Computed values

compound	space group	system	theory	formation energy [eV]
ordered InGa0.5Al0.5O3	P-6m2, hexagonal	neutral point defect In_Ga, 40-atom cell, chemical potentials of the pure elements	PET-OMat-S+D3(BJ) (machine-learned potential)	1.3